We ran r²SCAN on ScAlO3 in R32 and found that its electron effective mass m* is 2.02 m₀.
We ran r²SCAN+rVV10 on anatase TiO2 in I41/amd (-2% biaxial strain in the (110) plane) and found that its electron effective mass m* is 0.59 m₀. Experimentally, unstrained TiO2 (anatase, I41/amd) has an electron mass of 1 m_e (approximate).
We ran LDA on arsenopyrite (FeAsS) and found that its electron effective mass m* is 2.72 m₀.
We ran PBEsol on ordered Ga0.75Al0.25As in Pm and found that its electron effective mass m* is 0.05 m₀.
We ran PBE on ordered CdS0.5Se0.5 in Cm and found that its electron effective mass m* is 0.09 m₀.
We ran PBEsol+D3(BJ) on MgCd2S3 in Imm2 (with the lattice vectors of MgCd2Se3) and found that its electron effective mass m* is 0.15 m₀.
We ran r²SCAN on MgSc2HfO6 in P-3m1 (with the lattice vectors of MgAl2HfO6) and found that its electron effective mass m* is 0.87 m₀.
We ran PBE+U on Cs2LiVO4 in Cmc21 (+1% biaxial strain parallel to (001)) (remark: doubtful) and found that its electron effective mass m* is 3.94 m₀.